Simulation summary

formula  symmetry  functional  result
Pd3Ag3Au2  Immm  DFT-r2SCAN  Pd 4d contribution to N(E_F) in states per eV per Pd atom 0.31; Ag 4d contribution to N(E_F) in states per eV per Ag atom 0.049; Au 5d contribution to N(E_F) in states per eV per Au atom 0.073
Hf1 P3 Y2  I4/mmm, no. 139  DFT-r2SCAN  CIE 1976 lightness 64; a* value 0.00; CIELAB b* -4; C* 4
CdSnSbAs  I212121  r2SCAN+rVV10  imaginary dielectric function ε_2 (interband only) at 3 eV 13; imaginary dielectric function ε_2 (interband only) at 5 eV 9.9
Hf2 Si4 Ta3  P2₁/c, no. 14  DFT-r2SCAN  volume 16 Å3/atom
Ba2Au3Sb  Fmmm  DFT-r2SCAN  reflectivity (450 nm) 40 %; reflectivity (550 nm) 40 %; reflectivity (633 nm) 50 %; reflectivity (650 nm) 51 %
Cu1 Nb5 Ru6  Immm, no. 71  DFT-r2SCAN  shortest Nb–Ru bond length 2.62 Å; shortest Ru–Cu bond length 2.70 Å
Co3 Li3 Mn1 O8  C2/m, no. 12  r2SCAN+U  net magnetization 0.0 μB/atom
C₄H₁₂N₂NiO₆S₂  P2₁/c, no. 14  r2SCAN+rVV10  energy above the convex hull 166 meV/atom; cohesive energy E_c 4.21 eV/atom; theoretical density 2.19 g/cm3
Ag1 Ba2 Sb1  Fm3̄m, no. 225  r2SCAN+rVV10  elastic stiffness constant C11 61.5 GPa; elastic stiffness constant C12 18.8 GPa; elastic stiffness constant C44 18.6 GPa
F2 O1 Te1  Pnna, no. 52  r2SCAN+rVV10  electron effective mass along [001] 1.5 m₀; electron m* (∥ a) 2.2 m₀; m_e*[010] 2.6 m₀
Ag1 Y1 Zn2  Cmcm, no. 63  DFT-r2SCAN  shear modulus μ 23.6 GPa; modulus of elasticity in tension 64.8 GPa; transverse contraction ratio 0.37; theoretical density 7.17 g/cm3; bulk modulus under hydrostatic loading 83.4 GPa; A^U 1.7
Ca2 Ga3 Rh4 Zn1  P4̄m2, no. 115  DFT-r2SCAN  absolute value of eQV_zz/h at the zinc nucleus 2.73 MHz; highest Zn NQR frequency 0.819 MHz